Simulation summary

Task: estimate the r2SCAN result for V2IrSi in Immm.
Answer: DOS at EF 0.54 per eV per atom